{"formula": "SiICH3* → CH3* + SiI* on the Si-terminated ZrSi2(021) surface (c < a < b)", "xc": "RPBE//rev-vdW-DF2", "activation barrier from the adsorbed reactant [eV]": 1.38}
{"formula": "m-ZrO2", "case": "N-F pair (N_O–F_O), charge -1, spin 1/2, on the O site with 4 Zr at a mean 2.21 Å and the O site with 3 Zr at a mean 2.09 Å, about C1 symmetry, nucleus: Zr with 7 O at 2.06 to 2.30 Å, 5.7 Å from the atom with the most spin", "xc": "DD-PBE0 on HSE06 geometries", "remark": "not checked against measurements", "quadrupole coupling eQVzz/h of ⁹¹Zr [MHz]": -24.1}
{"formula": "aqueous Sc(OH)F(H2O)-OSc(OH)2(H2O) + HF + H3O⁺ reaction (Sc–O cleavage, Sc2O3 cluster model)", "case": "3 further explicit waters, etchant at 1 mol/L, its parts already together, a path on which the metal first binds the new group", "xc": "r2SCAN-D4/SMD//B3LYP-D4", "remark": "this method missed its lab check; another path, with a much lower barrier, may be taken instead; the metal has fewer neighbors than in many solids, so may react far more easily than its film; the metal may hold too few waters; ωB97M-V's barriers on metals are below measured ones; forms with a further bridge, which can be much lower, were left out", "Gibbs energy barrier at 25 °C (largest rise from the reactants or any minimum reached first) [kJ/mol]": 40.5, "log10 of the Eyring rate per bond in s⁻¹ (25 °C, 1 mol/L of preassociated etchant)": 5.7}
{"formula": "amorphous InGaZnO_x (In/Ga/Zn molar ratio 1/1/2)", "case": "O atom (bonded to 2 Ga and 2 Zn; 3.46 Å from the defect) at interstitial H (charge +1; as a hydroxyl; nearest metals Ga at 2.5 Å, Zn at 2.6 Å, Ga at 2.7 Å, In at 2.7 Å and In at 2.8 Å)", "xc": "r²SCAN", "remark": "such values missed their lab check; a learned potential made the glass; includes a lasting rearrangement of the glass", "quadrupole coupling C_Q of ¹⁷O [MHz]": 2.42, "field-gradient asymmetry η": 0.79}